Within DD-r²SCANH, BaRhO$_{6}$I [P312] (external pressure of 5 GPa) is found to have a calculated E$_{gap}$ of 4.54 eV.